Calculated properties

C4H12AuN2O6 (space group C2/c)
functional: rVV10
volume: 8.7 Å³ per atom

GdSbSO$_2$ (space group Cm)
functional: SevenNet-l3i5 (machine-learned potential)
volume: 20.4 Å³ per atom